Compound	Space group	Case	Functional	Remark	Result
aqueous cleavage of the Si-Si bond of SiH(OH)-SiH2 in the ring SiH(OH)(SiH2)3 (a cluster model of amorphous silicon) by F⁻	-	1 M etchant, 3 more waters treated explicitly, associative channel	LC-ωPBE-D3(BJ)/SMD//B3LYP-D4	this method missed its lab check; in ωB97M-V/SMD it lies below a neighboring minimum, so is no barrier from that side	free energy of the second transition state (Si–Si bond breaking) with respect to the isolated reactants at 25 °C 34.8 kJ/mol
the gas-phase dissociation NiBr → Ni + Br	-	-	r2SCAN-D4//ωB97X-D3(BJ)	not checked against measurements; includes a large, rough spin-orbit shift; an electronic state is unsure	BDE(0 K) 3.33 eV
gaseous BH3	-	10 Pa in 100 Pa of N2	PBE0-D3(BJ)	not checked against measurements	base-10 logarithm of the equilibrium fraction of formula units that are monomeric at 100 °C -7.9; base-10 logarithm of the equilibrium fraction of formula units that are monomeric at 200 °C -5.1; base-10 logarithm of the equilibrium fraction of formula units that are monomeric at 300 °C -3.2; base-10 logarithm of the equilibrium fraction of formula units that are monomeric at 400 °C -1.9
ZnInGaO4	R3m	B on In's site, ordered model, neutral, B relaxed off the site, like an interstitial beside a vacancy, 1e20 defects/cm³	PBEsol (partly with r2SCAN force constants) + T-matrix and Boltzmann transport	the same calculation in r2SCAN missed its lab check; the real, disordered material conducts heat much less well	in-plane (⊥ c) lattice thermal conductivity at 300 K 16.9 W/m·K; lattice thermal conductivity along the c axis at 300 K 14.2 W/m·K
gaseous RuCpEt(CO)2	-	name: dicarbonyl(cyclopentadienyl)(ethyl)ruthenium	ωB97X-D3(BJ)	-	shortest distance from the central ruthenium atom to a ligand carbon atom 1.862 Å; longest Ru(center)–C(ligand) distance 2.262 Å; smallest C–Ru–C bond angle 87 °; widest C–Ru–C angle 92 °; θ_min(C–Ru–Cp) 120 °; maximum C–Ru–Cp angle 130 °
hexagonal ZrPtGa	P-62m, hexagonal	r2SCAN-relaxed structure	r2SCAN + spin-orbit coupling + Boltzmann transport with a constant mean free path	the same calculation in r2SCAN missed its lab check; so anisotropic that a polycrystal's value can lie far from the mean; numerically unsure, as it hardly conducts in one direction	ordinary Hall coefficient R0 at 295 K in a weak field parallel to a (negative for electron-like carriers) 0.134 ×10⁻¹⁰ m³/C; low-field ordinary RH (295 K, H ∥ c) -12.3 ×10⁻¹⁰ m³/C; ordinary ⟨RH⟩ (295 K, B → 0, orientation average) -3.99 ×10⁻¹⁰ m³/C
dissociative electron ionisation of isolated BCl2(AsH3) (products: BCl2, AsH3⁺, 2 e⁻)	-	-	CCSD(T)//ωB97X-D3(BJ)	not checked against measurements	0 K thermochemical limit for the reaction 10.06 eV
pristine NiAl (110) facet	-	surface Al atom (bonded to 6 Ni and 2 Al, and to Cl of the adsorbate; 0.2 Å above the adsorbate-free surface's top heavy atom; one of 2 alike) beside intact adsorbed GaCl3, adsorbate coverage of 1.08 per nm²	PBEsol ΔSCF on r2SCAN+rVV10 geometries	its lab check passed, but had no case like this; its calibration, in a metal, may not carry over; at best metastable, as a reacted form is lower	Al 2p3/2 core-level binding energy relative to EF (calibrated against one experimental peak) 72.95 eV
amorphous Si3N4 with 4.3 NH2 and 4.3 NH per nm²	-	GeCl4 adsorbed, 1.16 nm² cell, gas at 10 Pa	transition-state theory on HSE06-D3(BJ)//r2SCAN+rVV10	not checked against measurements; includes a surface proton's move; one patch of a glass that a learned potential made; the slab has a lower form	log10 of the fractional coverage of physisorbed or chemisorbed intact molecules in equilibrium with the gas at 250 °C, not counting reactions -1.2
amorphous In-Zn-O with In:Zn = 1:3	-	H atom (neighbours Zn at 1.68 Å (which has 3 O), Zn at 1.78 Å (3 O); nearest O at 2.66 and 2.71 Å; H at 1.98 Å) with the most spin in its sphere at an O vacancy holding two H (charge +1; as two H on metals; the missing O was bonded to 1 In and 3 Zn; nearest metals Zn at 1.9 Å, Zn at 2.1 Å, Zn at 2.2 Å, In at 2.4 Å and Zn at 3.0 Å)	LAK on r2SCAN geometries	a learned potential made the glass; the structure isn't a minimum in HSE06; this form is never the stable one in HSE06	atomic s spin population ρs in the PAW sphere 0.116 electrons
SiI4 adsorbed on bare anatase TiO2(101)	-	coverage 0.86 per nm², intact	r2SCAN+rVV10	not checked against measurements; at best metastable, as a reacted form is lower in r2SCAN+rVV10	ΔE_ads (negative means binding) -1.13 eV
hexagonal Ti	P6_3/mmc, hexagonal	migration of the nitrogen interstitial	PBEsol on rescaled r2SCAN geometries	the same calculation in r2SCAN missed its lab check on diffusivities	migration energy Em along [001] excluding zero-point energy 2.39 eV; activation energy for migration parallel to [001] including r2SCAN zero-point energy 2.36 eV
reaction of [Ge(OH)6]²⁻ with C2H5NO2 in water to give [Ge(C2H4NO2)(OH)5]²⁻ and H2O	-	ligand, in any protonation state: glycinate	r2SCAN-D4/SMD//B3LYP-D4 with no outer waters	not checked against measurements, and ωB97M-V/SMD's mean absolute error on binding constants is 8.1 log units	log Keq at 25 °C 4.6
0.781 at.% C-substituted Ge (Fd-3m, impurity density 3.4×10²⁰ cm⁻³)	-	periodically repeated neutral dopants, lattice constants fixed at the undoped r2SCAN values, no SOC, L-point conduction band edge	LAK on r2SCAN geometries	the same calculation in HSE06 missed its lab check; other states lie between the host-like edges	calculated bandgap shift upon doping, measured between the host-like band edges -0.049 eV
reaction Ti(cyclo[CCHCHCHCH])(N(CH3)2)3* → Ti(N(CH3)2)3* + cyclo[CCHCHCHCH]* on Si-terminated C54-TiSi2(111)	-	-	harmonic transition-state theory on optB88-vdW//rev-vdW-DF2	the same calculation in rev-vdW-DF2 missed its lab check on barriers; the surface itself rearranges; DFT didn't follow the whole path	lg(k_fwd/s⁻¹) at 200 °C 4.5; lg(k_fwd/s⁻¹) at 300 °C 5.9; lg(k_fwd/s⁻¹) at 400 °C 6.9; base-10 logarithm of the per-site reverse rate constant in s⁻¹ at 300 °C and unit coverages 5.0
H_i point defect near the interface of a-HfO2 on a-SiO2	-	on the a-HfO2 side, 5.5 Å from interface 2, bonds: 1 O at charge +2, 3 Hf at charge -1	HSE06 hybrid DFT	one site in one model; one charge is only metastable; the glass itself may hold the carrier; a charge may be bound only by the small cell; this method missed its lab check; includes rebonding	vertical charge transition level above the VBM of amorphous HfO2 (charge +2 → +1) 2.18 eV; E_relax after vertical transition (+2 → +1) 2.40 eV; configuration coordinate displacement ΔQ for the +2/+1 transition 12.4 amu^½ Å
amorphous SiO2 with 4.1 OH/nm²	-	reaction [C7H18NO2Si]* + Ru(tmm)(CO)3 → [C7H18NO2Si]Ru(tmm)(CO)2* + CO (Ru(tmm)(CO)3 = tricarbonyl(trimethylenemethane)ruthenium) at a full inhibitor layer of (3-aminopropyl)triethoxysilane (bound by APTES + H* → SiC7H18NO2* + C2H6O; 1.4 per nm²), simulation cell cross-section 1.45 nm²	optB88-vdW//r2SCAN+rVV10	not checked against measurements; one patch of a glass that a learned potential made; other bonds change too; the slab has a lower form	reaction energy from the separated reactants to the adsorbed products 0.04 eV; ΔE, separated reactants → separated products 0.05 eV
unsupported 6-cation-layer (100) slab cleaved from ferroelectric o-Hf0.5Zr0.5O2 (Pca21)	-	polar c axis, alternating Hf and Zr planes, 1×2 supercell, clean surfaces	HSE06 on r2SCAN+rVV10 geometries	not checked against measurements; the k-mesh can miss a band edge	electron affinity of the P+ face measured from the bulk EC 2.91 eV; electron affinity χ of the negatively poled surface, referenced to the bulk conduction band minimum 3.10 eV
amorphous In-Ga-O with In:Ga = 3:1	-	In atom (neighbours O at 2.04, 2.10, 2.16, 2.22 and 2.34 Å; nearest metal Ga at 3.16 Å; 2.38 Å from the defect) at an O vacancy (charge +1; the missing O was bonded to 3 In and 1 Ga; nearest metals Ga at 1.8 Å, In at 2.3 Å, In at 2.4 Å, In at 3.2 Å and In at 3.7 Å)	LAK on r2SCAN geometries	a learned potential made the glass; it may ionize in a larger cell; this form is never the stable one in HSE06	atomic s spin population ρs in the PAW sphere 0.008 electrons; p component of the local spin magnetization in the PAW sphere 0.003 electrons; l = 2 spin population in the atom's PAW augmentation sphere 0.003 electrons
single rhodium atom on the (111) face of iridium	-	no reaction with the surface	r2SCAN+rVV10	this method missed its lab check	binding energy relative to the free atom (positive = bound) 4.49 eV
β-Ga2O3	C2/m, monoclinic	lanthanum dopant on a gallium site, 4i site, CN = 6 (O), mean d = 2.00 Å	r2SCAN meta-GGA	-	r_min(La–O), charge state q = 0 2.23 Å; La off-site displacement, q = 0 0.32 Å
Mo(N(CH3)2)3N adsorbed on Mo/N-terminated β-Mo2N(001)	-	-	RPBE//rev-vdW-DF2	the same calculation in rev-vdW-DF2 missed its lab check	ΔE_form (ref. Mo(s), CH4(g), NH3(g), H2(g)) 6.55 eV
CuAl2	I4/mcm	Cr migration by the vacancy mechanism, on Al's site, paired with a vacancy of Al	optB86b-vdW on r2SCAN geometries	the same calculation in r2SCAN missed its lab check; an upper bound	activation energy for diffusion with a frozen-in vacancy concentration 0.58 eV
GaP	-	germanium dopant on a gallium site, charge state +1, free-carrier scattering neglected, defect concentration 1 × 10²⁰ cm⁻³	HSE06 (partly with r2SCAN force constants) + T-matrix and Boltzmann transport	the same calculation in r2SCAN missed its lab check on dopants that give free carriers	average mass-only phonon-defect scattering rate at 0.5 THz 1.5e-05 ns⁻¹; average mass-only phonon-defect scattering rate at 1 THz 0.00028 ns⁻¹; average mass-only phonon-defect scattering rate at 1.5 THz 0.0018 ns⁻¹; average mass-only phonon-defect scattering rate at 2 THz 0.0088 ns⁻¹; average mass-only phonon-defect scattering rate at 3 THz 0.16 ns⁻¹